Simulation summary

## cubic Ni$_3$AuC [Pm$\bar{3}$m, cubic], on the lattice of Ni3AuO
r2SCAN results
magnetization M: 0.19 Bohr magnetons per atom

## hexagonal LaCo$_3$PtC [P6/mmm, hexagonal]
PBE results
magnetization M: 0.00 Bohr magnetons per atom

## orthorhombic HfTa$_2$VO$_8$ [C222, orthorhombic], at 6 GPa
r2SCAN results
magnetization M: 0.23 Bohr magnetons per atom

## cubic Fe$_7$InN$_2$ [Fm$\bar{3}$m, cubic], -0.75% biaxial strain in the (001) plane
HSE06 results
magnetization M: 1.81 Bohr magnetons per atom

## Rb2RuI6 [Fm-3m]
PBEsol+SOC results
magnetization M: 0.20 Bohr magnetons per atom

## tetragonal BaPbMnO$_4$ [I4mm, tetragonal]
PBEsol+U results
magnetization M: 0.00 Bohr magnetons per atom

## tetragonal Fe$_2$WCSn [P4/mmm, tetragonal]
r2SCAN results
magnetization M: 0.79 Bohr magnetons per atom

## tetragonal Li$_2$MnSiSe$_4$ [I$\bar{4}$2m, tetragonal]
AM05 results
magnetization M: 0.62 Bohr magnetons per atom

## tetragonal Fe$_2$ZnSi [P4/mmm, tetragonal], +4.5% uniaxial strain along [001], other dimensions held
TPSS results
magnetization M: 0.50 Bohr magnetons per atom

## monoclinic Ag$_2$Sb$_2$MnSe$_6$ [C2/m, monoclinic]
PBEsol results
magnetization M: 0.31 Bohr magnetons per atom

## cubic Cs$_2$CuTlF$_6$ [Fm$\bar{3}$m, cubic], on the lattice of Rb2CuTlF6
PBEsol results
magnetization M: 0.03 Bohr magnetons per atom

## NiGaO3 [P63/mmc], on the lattice of MnGaO3
SCAN+rVV10 results
magnetization M: 0.20 Bohr magnetons per atom

## orthorhombic Mn$_3$C$_4$ [Immm, orthorhombic], on the lattice of Mn3B4
PBEsol results
magnetization M: 0.44 Bohr magnetons per atom

## orthorhombic FePt$_5$ [Cmmm, orthorhombic], spins alternating (010) planes
PBEsol results
magnetization M: 0.00 Bohr magnetons per atom

## monoclinic ZrSnMoO$_6$ [Cm, monoclinic]
rMS-RPBEl results
magnetization M: 0.22 Bohr magnetons per atom

## orthorhombic MnPd$_5$ [Cmmm, orthorhombic]
PBEsol results
magnetization M: 0.81 Bohr magnetons per atom

## orthorhombic Mn$_3$Al$_2$B$_2$ [Cmmm, orthorhombic], spins alternating (100) planes
HSE06 results
magnetization M: 0.00 Bohr magnetons per atom

## Mo2Ru7Co3 [Pm]
r2SCAN+rVV10 results
magnetization M: 0.26 Bohr magnetons per atom

## monoclinic CrPt$_5$ [Pm, monoclinic], +1.2% uniaxial strain along [010]
r2SCAN results
magnetization M: 0.00 Bohr magnetons per atom

## tetragonal Ti$_2$Cu$_3$ [P4/nmm, tetragonal]
PBEsol results
magnetization M: 0.06 Bohr magnetons per atom

## orthorhombic Gd$_3$Pb$_7$ [Cmmm, orthorhombic], on the lattice of Gd3Sn7
HSE06 results
magnetization M: 2.14 Bohr magnetons per atom

## orthorhombic CdFe$_2$O$_4$ [Imma, orthorhombic], on the lattice of MgFe2O4
r2SCAN results
magnetization M: 0.00 Bohr magnetons per atom

## L12 Fe$_3$Ga, -2.25% uniaxial strain along [111], other dimensions held
PBEsol results
magnetization M: 1.69 Bohr magnetons per atom

## cubic IrCu [Pm$\bar{3}$m, cubic]
revTPSS results
magnetization M: 0.42 Bohr magnetons per atom